Computed values

monoclinic CoMnPN3 [P21]
functional: HSE06
calculated E_g^dir: 3.09 eV